First-principles data

| formula | case | functional | result |
|---|---|---|---|
| the second transition state in the aqueous cleavage of the Ge-N bond of Ge(OH)3-NHGeH3 (a cluster model of germanium oxynitride) by HF with H3O⁺ | 3 further explicit waters, etchant at 1 mol/L, its parts already together, associative path; at this point: Ge-N breaks | B3LYP-D4/C-PCM | Ge-N distance (bond to the leaving group) 2.934 Å; magnitude of the imaginary frequency 137 cm-1 |
| second transition state in the aqueous cleavage of the Ge-N bond of Ge(OH)3-NHGe(OH)3 (a cluster model of the oxidised surface of a nitride of Ge) by acid hydrolysis with H3O⁺ | 3 further explicit waters, etchant at 1 mol/L, associative path; at this point: Ge-N breaks and H transfer | B3LYP-D4/C-PCM | Ge-N distance (bond to the leaving group) 2.936 Å; magnitude of the imaginary frequency 73 cm-1 |
| third transition state in the aqueous cleavage of the Ge-N bond of Ge(OH)3-NHGe(OH)3 (a cluster model of the oxidised surface of a nitride of Ge) by water | 3 further explicit waters, in pure water, associative path; at this point: Ge-N breaks | B3LYP-D4/C-PCM | Ge-N distance (bond to the leaving group) 2.683 Å; magnitude of the imaginary frequency 49 cm-1 |
| first transition state in the aqueous cleavage of the Ge-N bond of Ge(OH)3-NHGeH3 (a cluster model of germanium oxynitride) by F⁻ | 3 further explicit waters, etchant at 1 mol/L, associative path; at this point: Ge-F forms | B3LYP-D4/C-PCM | Ge-N distance (bond to the leaving group) 1.832 Å; magnitude of the imaginary frequency 66 cm-1; Ge-F distance (forming bond) 2.587 Å; angle between the forming bond and the bond to the leaving group 79 degrees |
| second transition state in the aqueous cleavage of the Ge-N bond of Ge(OH)3-NHGeH3 (a cluster model of germanium oxynitride) by acid hydrolysis with H3O⁺ | 3 further explicit waters, etchant at 1 mol/L, associative path; at this point: H transfer | B3LYP-D4/C-PCM | Ge-N distance (bond to the leaving group) 2.047 Å; magnitude of the imaginary frequency 558 cm-1 |